Task: estimate the PBEsol result for a neutral Rh antisite on the Co site (site 1 of 2) in orthorhombic RhCo2Ni3Al6 (space group Amm2) (24-atom supercell, referenced to the pure elements).
Answer: defect formation energy -0.9 eV

Q: What does BEEF-vdW give for cubic ordered CoAl0.5Ga1.5 (space group Pn-3m)?
A: The E_form is -0.2 eV per atom.

Task: estimate the HSEsol result for a (11-20)-oriented rhombohedral ordered Cd0.5Hg0.5S0.25Te0.75 surface (space group R3m) (t_film = 9.0 Å).
Answer: ionization potential (IP) 5.7 eV

Q: What does HSE06 give for an isolated sheet of rhombohedral CaTlSCl (space group R3m) (number of layers: 1) (remark: doubtful: it includes the strain energy of another functional's geometry)?
A: The E_form is -1.6 eV per atom.